Calculated properties

harmonic transition-state theory on rev-vdW-DF2 gives the elementary step SiBr2CH3(ad) → CH3(ad) + SiBr2(ad) on TiSi(210) terminated by Si atoms (axis order b < c < a) (remark: this method missed its lab check on barriers) a decadic logarithm of the forward rate coefficient in s⁻¹ at 200 °C of -1.6, a decadic logarithm of the forward rate coefficient in s⁻¹ at 300 °C of 0.9, a decadic logarithm of the forward rate coefficient in s⁻¹ at 400 °C of 2.7 and a 300 °C reverse rate constant per site at unit coverages, log10(k/s⁻¹) of 6.5. harmonic transition-state theory on optB88-vdW//rev-vdW-DF2 predicts that CH3NHCH2CH2(a) → CH3NHCH2CH(a) + H(a) on NiSi(111)-Ni/Si (remark: the same calculation in rev-vdW-DF2 missed its lab check on barriers) has a decadic logarithm of the forward rate coefficient in s⁻¹ at 200 °C of -3.5, a decadic logarithm of the forward rate coefficient in s⁻¹ at 300 °C of -0.6, a decadic logarithm of the forward rate coefficient in s⁻¹ at 400 °C of 1.4 and a 300 °C reverse rate constant per site at unit coverages, log10(k/s⁻¹) of -3.1. harmonic transition-state theory on rev-vdW-DF2 gives the elementary step cyclo[CH2CH2CH2CHCH]* → cyclo[CH2CH2CHCHCH]* + H* on the Mo(110) surface (remark: this method missed its lab check on barriers) a decadic logarithm of the forward rate coefficient in s⁻¹ at 200 °C of 10.7, a decadic logarithm of the forward rate coefficient in s⁻¹ at 300 °C of 11.0, a decadic logarithm of the forward rate coefficient in s⁻¹ at 400 °C of 11.3, a 300 °C reverse rate constant per site at unit coverages, log10(k/s⁻¹) of 7.1 and a log10 of the reaction probability per gas-surface collision at 300 °C of 0.0. harmonic transition-state theory on rev-vdW-DF2 gives the reaction Co(CH2CHCH2)* → Co* + CH2CHCH2* on Co(0001) (remark: this method missed its lab check on barriers; no saddle, as the path falls straight to the products) a decadic logarithm of the forward rate coefficient in s⁻¹ at 200 °C of 10.1, a decadic logarithm of the forward rate coefficient in s⁻¹ at 300 °C of 10.5, a decadic logarithm of the forward rate coefficient in s⁻¹ at 400 °C of 10.7 and a 300 °C reverse rate constant per site at unit coverages, log10(k/s⁻¹) of 8.8. harmonic transition-state theory on rev-vdW-DF2 predicts that the transformation of the adsorbed CCHCHCHCH ring into CHCHCHCHC* at the Si-terminated PtSi(011) surface (axes chosen so that b < a < c) (remark: this method missed its lab check on barriers) has a decadic logarithm of the forward rate coefficient in s⁻¹ at 200 °C of -8.0, a decadic logarithm of the forward rate coefficient in s⁻¹ at 300 °C of -4.2 and a decadic logarithm of the forward rate coefficient in s⁻¹ at 400 °C of -1.5. harmonic transition-state theory on rev-vdW-DF2 predicts that the reaction Hacac* → acac* + H* on Ru(10-15) (Hacac: acetylacetone (enol), acac: acetylacetonate) (remark: this method missed its lab check on barriers) has a decadic logarithm of the forward rate coefficient in s⁻¹ at 200 °C of 8.3, a decadic logarithm of the forward rate coefficient in s⁻¹ at 300 °C of 9.1, a decadic logarithm of the forward rate coefficient in s⁻¹ at 400 °C of 9.7, a 300 °C reverse rate constant per site at unit coverages, log10(k/s⁻¹) of 2.4 and a log10 of the reaction probability per gas-surface collision at 300 °C of 0.0. harmonic transition-state theory on r2SCAN+rVV10//rev-vdW-DF2 predicts that dissociation of adsorbed SiC into C* and Si* on Ir(211) (remark: the same calculation in rev-vdW-DF2 missed its lab check on barriers) has a decadic logarithm of the forward rate coefficient in s⁻¹ at 200 °C of 8.7, a decadic logarithm of the forward rate coefficient in s⁻¹ at 300 °C of 9.5, a decadic logarithm of the forward rate coefficient in s⁻¹ at 400 °C of 10.1 and a 300 °C reverse rate constant per site at unit coverages, log10(k/s⁻¹) of 1.2. harmonic transition-state theory on optB88-vdW//rev-vdW-DF2 predicts that the reaction Al(acac)(CH3)* → Al(CH3)* + acac* on Al-terminated RuAl(100) (acac: acetylacetonate) (remark: the same calculation in rev-vdW-DF2 missed its lab check on barriers) has a decadic logarithm of the forward rate coefficient in s⁻¹ at 200 °C of -7.9, a decadic logarithm of the forward rate coefficient in s⁻¹ at 300 °C of -3.7, a decadic logarithm of the forward rate coefficient in s⁻¹ at 400 °C of -1.0 and a 300 °C reverse rate constant per site at unit coverages, log10(k/s⁻¹) of 13.0.